{"compound": "rutile GeO2 (P42/mnm) with W at 6.25% of the Ge positions and a dopant density of 2.2 × 10²¹ /cm³", "system": "neutral-dopant supercell, cell held at the pristine r2SCAN lattice, point symmetry mmm at the site, spin-orbit coupling omitted", "method": "HSE06 on r²SCAN geometries", "remark": "not checked against measurements; another form is close in energy, and other methods may prefer it", "mean position of the majority-spin W d resonance in the conduction band with respect to the valence band top [eV]": 5.07, "bottom of the majority-spin tungsten d band within the conduction band above the valence-band edge [eV]": 5.03, "top of the W d level in the majority-spin channel of the conduction band above the valence band maximum [eV]": 5.12, "majority-spin CB W d level occupation [%]": 0.0, "fraction on W of the W d level in the majority-spin conduction band [%]": 69}